Simulation summary

MnPtCo2Ni4B8 (Cm)
functional: r2SCAN meta-GGA
mean separation ⟨d⟩ between platinum and its 7 closest neighbors: 2.244 Å
mean separation ⟨d⟩ between manganese and its 7 closest neighbors: 2.142 Å

Bi3NiPt (P21/m)
functional: r2SCAN meta-GGA
mean separation ⟨d⟩ between platinum and its 7 closest neighbors: 2.894 Å